Simulation summary

Q: What does r²SCAN give for fcc Cu Σ9 (114)[1-10] symmetrical tilt grain boundary with Ni impurity (one solute atom per 1.08 nm²) (remark: this method missed its lab check)?
A: The minimum segregation energy over all sites, relative to a substitutional site in bulk Cu (negative if bound) is 0.01 eV.